| Crystal | Case | Method | Remark | Binding energy of F relative to a free F atom (positive if bound), charge state +1 before and after binding [eV] | Binding energy with respect to atomic F (positive = exothermic binding) at E_F = E_C of amorphous ZrO2 [eV] |
|---|---|---|---|---|---|
| an O vacancy with added F near the interface of amorphous ZrO2 on amorphous Al2O3 | 0.6 Å into the amorphous ZrO2 from interface 1 | HISS | one site in one model; not checked against measurements | 6.43 | 5.23 |